First-principles data

compound & symmetry & functional & result \\
\hline
BaAlRuO$_6$ (barium aluminum ruthenium oxide) & P312, trigonal & HSE06 hybrid DFT & largest sphere-integrated Ru moment magnitude 0.56 Bohr magnetons \\
MnOAt$_2$ & C2/m, monoclinic & HSE06 hybrid DFT & largest sphere-integrated Mn moment magnitude 3.19 Bohr magnetons \\
SrCoF$_4$ (strontium cobalt fluoride) & I4/mcm, tetragonal & HSE06 hybrid DFT & largest sphere-integrated Co moment magnitude 2.60 Bohr magnetons \\
Mn$_2$VSbO$_6$ & P2$_1$/c, monoclinic & HSE06 hybrid DFT & largest sphere-integrated Mn moment magnitude 4.21 Bohr magnetons; largest sphere-integrated V moment magnitude 1.53 Bohr magnetons \\